Simulation summary

Task: estimate the harmonic transition-state theory on RPBE//rev-vdW-DF2 result for the reaction CHC* → C2* + H* on Ru(0001) precovered with 5.9 N per nm² (1.02 nm² cell) (remark: the layer rearranges into a higher form than its reference, and a lower one may exist).
Answer: log10 k$_f$(200 °C) in s⁻¹ -4.2, log10 k$_f$(300 °C) in s⁻¹ -1.1, log10 k$_f$(400 °C) in s⁻¹ 1.1 and log10 of the backward rate constant in site⁻¹ s⁻¹ at 300 °C and unit coverages 4.3

Task: estimate the harmonic transition-state theory on RPBE//rev-vdW-DF2 result for the bond-breaking step MoCl$_2$* → MoCl* + Cl* on iodine-precovered molybdenum (110), 6.2 I nm⁻² (supercell area of 1.12 nm²).
Answer: log10 k$_f$(200 °C) in s⁻¹ 8.0, log10 k$_f$(300 °C) in s⁻¹ 8.8, log10 k$_f$(400 °C) in s⁻¹ 9.3 and log10 of the backward rate constant in site⁻¹ s⁻¹ at 300 °C and unit coverages 5.1